First-principles data

| Compound | Symmetry | System | Functional | Compression modulus [GPa] |
|---|---|---|---|---|
| Ta2Ni3Si Laves phase | - | no spin | r2SCAN | 247 |
| NpGeTe | I4/mmm | - | r2SCAN+rVV10 | 68 |
| UCo2B2 | I4/mmm | no spin | r2SCAN | 202 |
| TiZn | Fd-3m | - | r2SCAN | 104 |
| Cu3BrCl2 | Imm2 | no spin | r2SCAN+rVV10 | 58 |
| YNiCu4 | P-6m2 | - | r2SCAN | 132 |
| Hf3Ta5V16 | P-43m | - | r2SCAN | 168 |
| Sr2Sb2C6Se5 | R-3m | - | r2SCAN+rVV10 | 58 |